Simulation summary

* MoTiN2 (space group P6_3/mmc), biaxial ε∥ = -2%, (0001) plane: PBE+rVV10L density of states within about 0.2 eV of the Fermi energy 0.330 states/eV per atom
* CrTaV2C4 (space group C2/m): revPBE density of states within about 0.2 eV of the Fermi energy 0.415 states/eV per atom, spin polarization around the Fermi energy -12.81 %, largest single-site spin moment (m_max) 1.756 μB
* FeCo2Si6 (space group P-3m1), +2% uniaxial strain along [0001], other dimensions held: GGA-PBEsol density of states within about 0.2 eV of the Fermi energy 0.529 states/eV per atom, σ_uniaxial (tensile > 0) 5.359 GPa
* TaZrCa2O6 (space group P4/mmm): r2SCAN meta-GGA density of states within about 0.2 eV of the Fermi energy 0.222 states/eV per atom